With PET-OMat-S (machine-learned potential), we obtain for Na2AgAuTe2 in Pmmn an energy relative to the P-6m2 order of 2.523 meV/atom.
Calculations on Na2S4TaV in P-6 with r²SCANh (remark: doubtful: it includes the strain energy of another functional's geometry) yield an energy relative to the P-6m2 order of -6.856 meV/atom.
Calculations on AgAs2AuCa2 in Pmma with r2SCAN meta-GGA yield an energy relative to the P-6m2 order of 4.751 meV/atom.
With HSE06 hybrid DFT, we obtain for La2NiPdPt8 in P6/mmm (remark: doubtful: it includes the strain energy of another functional's geometry) an energy relative to the P-6m2 order of -18.02 meV/atom.
Calculations on HfNbCS in P-3m1 with HSE06 hybrid DFT (remark: doubtful: it includes the strain energy of another functional's geometry) yield an energy relative to the P-6m2 order of 6.000 meV/atom.
Calculations on CrMoN4W2 in P-62m with BEEF-vdW (remark: doubtful: it includes the strain energy of another functional's geometry) yield an energy relative to the P-6m2 order of -16.68 meV/atom.
With r2SCAN meta-GGA, we obtain for Mg4Pd2GaAl in P-62m an energy relative to the P-6m2 order of -2.596 meV/atom.
With LAK, we obtain for CN2Zr3 in P-3m1 (remark: doubtful: it includes the strain energy of another functional's geometry) an energy relative to the P-6m2 order of -4.251 meV/atom.